Simulation summary

an O vacancy with added F near the interface of amorphous Al2O3 on bixbyite In2O3(001), 1.2 Å into the amorphous Al2O3 from interface 1
functional: HISS
remark: one site in one model; shallow levels aren't counted
stable charge state across the band gap of bixbyite In2O3: 1 e